Computed values

r2SCAN on r2SCAN+rVV10 geometries predicts that a Cl atom (bonded to Ga; one of 3 alike) of intact adsorbed GaCl3 on amorphous SiO₂ with a surface OH density of 4.1 nm⁻² (adsorbed at an areal density of 0.69/nm²) (remark: one small patch, and a learned potential made the glass; the surface is metastable, as it has a lower form) has a Bader atomic charge q(Cl) in the electronic ground state of -0.57 e, a Bader charge on core-ionised Cl, counting the hole's positive charge of 0.14 e, a screening electrons gained by the adsorbate with the core hole (Bader count, which overstates charge transfer) of 0.08 and a spread of the Cl 2p3/2 initial-state shifts across like atoms (highest minus lowest) of 0.43 eV.
r2SCAN on r2SCAN+rVV10 geometries predicts that a Cl atom (bonded to Hf, and to 2 Mo of the surface) of intact adsorbed HfCl4 on Mo(110) surface with a 1/2 ML (2×1) oxygen overlayer in threefold sites (adsorbed at an areal density of 0.89/nm²) (remark: at best metastable, as a reacted form is lower) has a Bader atomic charge q(Cl) in the electronic ground state of -0.62 e, a Bader charge on core-ionised Cl, counting the hole's positive charge of -0.04 e and a screening electrons gained by the adsorbate with the core hole (Bader count, which overstates charge transfer) of 0.45.
r2SCAN on r2SCAN+rVV10 geometries predicts that a Cl atom (bonded to Al) of intact adsorbed AlCl3 on pristine (0001) facet of β-phase Si₃N₄ (adsorbed at an areal density of 0.67/nm²) (remark: the surface is metastable, as it has a lower form; at best metastable, as a reacted form is lower) has a Bader atomic charge q(Cl) in the electronic ground state of -0.79 e, a Bader charge on core-ionised Cl, counting the hole's positive charge of 0.04 e and a screening electrons gained by the adsorbate with the core hole (Bader count, which overstates charge transfer) of 0.15.
r2SCAN on r2SCAN+rVV10 geometries gives a Cl atom (bonded to Mo; one of 2 alike) of intact adsorbed MoOCl4 on amorphous HfO₂ with a surface OH density of 6.7 nm⁻² (adsorbed at an areal density of 0.84/nm²) (remark: one small patch, and a learned potential made the glass; at best metastable, as a reacted form is lower; a bond of the surface opens) a Bader atomic charge q(Cl) in the electronic ground state of -0.46 e and a spread of the Cl 2p3/2 initial-state shifts across like atoms (highest minus lowest) of 0.51 eV.
r2SCAN on r2SCAN+rVV10 geometries predicts that a Cl atom (in Cl3W; bonded to W) of the adsorbed product of the step WCl4* → WCl3* + Cl* (earlier: WCl5 dissociates at its bond to Cl) on pristine Ru(0001) (adsorbed at an areal density of 0.99/nm²) (remark: the product may have lower forms) has a Bader atomic charge q(Cl) in the electronic ground state of -0.55 e, a Bader charge on core-ionised Cl, counting the hole's positive charge of 0.01 e and a screening electrons gained by the adsorbate with the core hole (Bader count, which overstates charge transfer) of 0.88.
r2SCAN on r2SCAN+rVV10 geometries predicts that a Cl atom (bonded to Ga; accepting 2 H bonds from O; one of 3 alike) of intact adsorbed GaCl3 on hydroxylated (0001) surface of α-Al₂O₃ with a bridging OH density of 15.3 nm⁻² (adsorbed at an areal density of 0.73/nm²) has a Bader atomic charge q(Cl) in the electronic ground state of -0.60 e, a Bader charge on core-ionised Cl, counting the hole's positive charge of 0.11 e, a screening electrons gained by the adsorbate with the core hole (Bader count, which overstates charge transfer) of 0.14 and a spread of the Cl 2p3/2 initial-state shifts across like atoms (highest minus lowest) of 0.29 eV.
r2SCAN on r2SCAN+rVV10 geometries predicts that a Cl atom (bonded to Ga; accepting an H bond from O; one of 2 alike) of intact adsorbed GaCl3 on amorphous InGaZnO4 with 6.9 OH per nm² (coverage 0.86 per nm²) (remark: one small patch, and a learned potential made the glass; the surface is metastable, as it has a lower form; at best metastable, as a reacted form is lower) has a Bader atomic charge q(Cl) in the electronic ground state of -0.60 e, a Bader charge on core-ionised Cl, counting the hole's positive charge of 0.11 e, a screening electrons gained by the adsorbate with the core hole (Bader count, which overstates charge transfer) of 0.12 and a spread of the Cl 2p3/2 initial-state shifts across like atoms (highest minus lowest) of 0.09 eV.
r2SCAN on r2SCAN+rVV10 geometries gives a Cl atom (bonded to 3 Ir of the surface) of reacted GeCl4 (split into Cl3Ge (on Ir) and Cl (on Ir)) on pristine Ir(111) (adsorbed at an areal density of 0.98/nm²) (remark: other products may be lower) a Bader atomic charge q(Cl) in the electronic ground state of -0.36 e, a Bader charge on core-ionised Cl, counting the hole's positive charge of 0.01 e and a screening electrons gained by the adsorbate with the core hole (Bader count, which overstates charge transfer) of 0.67.
r2SCAN on r2SCAN+rVV10 geometries gives a Cl atom (in Cl3Hf; bonded to Hf) of the adsorbed product of the step HfCl4 → HfCl3* + Cl* on pristine monoclinic ZrO₂(1̄11) (adsorbed at an areal density of 0.75/nm²) (remark: the product may have lower forms) a Bader atomic charge q(Cl) in the electronic ground state of -0.60 e, a Bader charge on core-ionised Cl, counting the hole's positive charge of 0.12 e and a screening electrons gained by the adsorbate with the core hole (Bader count, which overstates charge transfer) of 0.23.
r2SCAN on r2SCAN+rVV10 geometries gives a Cl atom (bonded to Si of the surface) of the adsorbed product of the step MoO2Cl2 → MoO2Cl* + Cl* on clean Si(100)-p(2×2) surface with asymmetric dimers (adsorbed at an areal density of 0.85/nm²) (remark: the product may have lower forms; less sure, as electrons probably drifted into a level that the hole pulls down) a Bader charge on core-ionised Cl, counting the hole's positive charge of -0.02 e and a screening electrons gained by the adsorbate with the core hole (Bader count, which overstates charge transfer) of 0.19.
DFT (r2SCAN) gives interstitial Cl in NiAl [Pm-3m] (most stable site, Cl next to 2 Ni and 2 Al) a Cl Bader charge of -1.12 e and a QTAIM atomic basin volume of Cl of 15.2 Å3.
r2SCAN on r2SCAN+rVV10 geometries gives a Cl atom (bonded to Mo, and to 3 Co of the surface; one of 2 alike) of intact adsorbed MoCl5 on pristine Co(0001) (adsorbed at an areal density of 1.19/nm²) (remark: at best metastable, as a reacted form is lower) a Bader atomic charge q(Cl) in the electronic ground state of -0.55 e, a Bader charge on core-ionised Cl, counting the hole's positive charge of -0.05 e, a screening electrons gained by the adsorbate with the core hole (Bader count, which overstates charge transfer) of 0.63 and a spread of the Cl 2p3/2 initial-state shifts across like atoms (highest minus lowest) of 0.09 eV.
r2SCAN on r2SCAN+rVV10 geometries predicts that a Cl atom (bonded to B) of intact adsorbed BCl2 on pristine Cu(111) (adsorbed at an areal density of 1.14/nm²) has a Bader atomic charge q(Cl) in the electronic ground state of -0.69 e, a Bader charge on core-ionised Cl, counting the hole's positive charge of -0.08 e and a screening electrons gained by the adsorbate with the core hole (Bader count, which overstates charge transfer) of 0.66.
r2SCAN on r2SCAN+rVV10 geometries gives a Cl atom (in ClMoO2; bonded to Mo, and to Ti of the surface) of the adsorbed product of the step MoO2Cl2 → MoO2Cl* + Cl* on bare rutile TiO2(110) (coverage 0.87 per nm²) (remark: the product may have lower forms) a Bader atomic charge q(Cl) in the electronic ground state of -0.56 e, a Bader charge on core-ionised Cl, counting the hole's positive charge of 0.07 e and a screening electrons gained by the adsorbate with the core hole (Bader count, which overstates charge transfer) of 0.31.
r2SCAN on r2SCAN+rVV10 geometries predicts that a Cl atom (in Cl3MoO; bonded to Mo, and to Ni of the surface; one of 2 alike) of reacted MoOCl4 (split into Cl3MoO (on Ni and Si) and Cl (on Si)) on clean NiSi(010) (Pnma setting, b the shortest axis) (adsorbed at an areal density of 0.89/nm²) (remark: the thin slab distorts; the surface is metastable, as it has a lower form; other products may be lower) has a Bader atomic charge q(Cl) in the electronic ground state of -0.55 e, a Bader charge on core-ionised Cl, counting the hole's positive charge of -0.02 e, a screening electrons gained by the adsorbate with the core hole (Bader count, which overstates charge transfer) of 0.67 and a spread of the Cl 2p3/2 initial-state shifts across like atoms (highest minus lowest) of 0.05 eV.
r2SCAN on r2SCAN+rVV10 geometries predicts that a Cl atom (in Cl3Hf; bonded to Hf, and to Ti of the surface; one of 3 alike) of the adsorbed product of the step HfCl4 → HfCl3* + Cl* on bare TiN (100) substrate (adsorbed at an areal density of 0.86/nm²) (remark: the program warned about the relaxation's electronic state; the product may have lower forms) has a Bader atomic charge q(Cl) in the electronic ground state of -0.64 e, a Bader charge on core-ionised Cl, counting the hole's positive charge of -0.05 e, a screening electrons gained by the adsorbate with the core hole (Bader count, which overstates charge transfer) of 0.73 and a spread of the Cl 2p3/2 initial-state shifts across like atoms (highest minus lowest) of 0.05 eV.
r2SCAN on r2SCAN+rVV10 geometries predicts that a Cl atom (bonded to B) of intact adsorbed BCl3 on bare RuAl(110) (coverage 1.00 per nm²) (remark: at best metastable, as a reacted form is lower; a charge-transfer final state, so the main line may lie higher) has a Bader charge on core-ionised Cl, counting the hole's positive charge of -0.08 e and a screening electrons gained by the adsorbate with the core hole (Bader count, which overstates charge transfer) of 0.83.